DFT results

- low-density amorphous InGaZnO4 (5.53 g/cm³), O atom (neighbours Zn at 1.90 Å (which has 4 O), Zn at 1.96 Å (4 O), Zn at 1.98 Å (4 O), Zn at 2.05 Å (5 O); 2.6 Å from the defect) at interstitial H (charge -1; as H on metal; nearest metals Zn at 1.6 Å, Zn at 1.7 Å, Zn at 2.5 Å, Zn at 2.9 Å and Zn at 3.1 Å): r2SCAN (remark: such values missed their lab check; a learned potential made the glass; usually not the lowest form at this charge; includes a lasting rearrangement of the glass) nuclear quadrupole coupling constant C_Q of ¹⁷O 2.42 MHz, asymmetry ηQ of the quadrupole coupling tensor 0.44